[r2SCAN] In2KO2Rb (space group Cm): mean electron mass = 0.47 m_e
[r2SCAN] MnO8RbTc2 (space group P-3): electrons per atom (filled shells, Rb 4p) = 6.0, band centre from the Fermi level (filled shells, Rb 4p) = -11.40 eV, electrons per atom (filled shells, Mn 3d) = 5.1, band centre from the Fermi level (filled shells, Mn 3d) = -2.91 eV, electrons per atom (filled shells, Tc 4d) = 4.4, band centre from the Fermi level (filled shells, Tc 4d) = -7.26 eV
[r2SCAN+rVV10 shifted to the HSE06 gap] C8H13CuN5O7 (space group P-1): refractive index at long wavelengths = 1.69, electronic permittivity = 2.85, refractive index at 589 nm = 1.72, birefringence at long wavelengths = 0.328, birefringence at 589 nm = 0.358, Abbe number = 33
[r2SCAN] SrZn2N2 (space group C2/m): volume = 13.5 Å³/atom
[r2SCAN] V12PdPt3 (space group Pmmm): states at Fermi level with spin-orbit coupling = 1.05 per eV per atom
[r2SCAN+rVV10] C28H28N2O8 (space group P-1): distance to the next valence band = 0.33 eV
[r2SCAN] AgMnZn2 (space group P4/mmm): field gradient Vzz (Zn) = -0.92 ×10²¹ V/m², field gradient's asymmetry (Zn) = 0.00, quadrupole coupling size (Zn) = 2.71 MHz, highest NQR line (Zn) = 0.814 MHz
[r2SCAN+rVV10] AsSb2Se3Y6 (space group C2/m): nearest neighbours (Y–As) = 2.85 Å, nearest neighbours (Y–Se) = 2.88 Å, nearest neighbours (Y–Sb) = 3.00 Å